{"formula": "TiSi2", "sg": "Fddd, no. 70", "case": "randomly distributed Si vacancies, defect-to-lattice-site ratio 2.9:100, corresponding to 4% of the silicon positions", "xc": "PBEsol", "closest Ti···Ti contact [Å]": 3.08, "smallest separation between any titanium atom and its nearest silicon neighbour [Å]": 2.50, "closest Si···Si contact [Å]": 2.42}